DFT results

SnTiZr$_2$O$_8$ (No. 51) was studied in r2SCAN+rVV10, where its calculated VBM–CBM gap equals 2.43 eV.
HgCa$_2$Br$_6$ (No. 12) was studied in HSE12s+SOC, where its calculated VBM–CBM gap equals 3.07 eV.
MoNbAs$_2$ (No. 7) was studied in DFT-HSE06, where its calculated VBM–CBM gap equals 0.00 eV.
The (100) surface plane of Cs$_4$TeHI (No. 107) (5.6 Å film) was studied in HSEsol, where its calculated VBM–CBM gap equals 2.57 eV.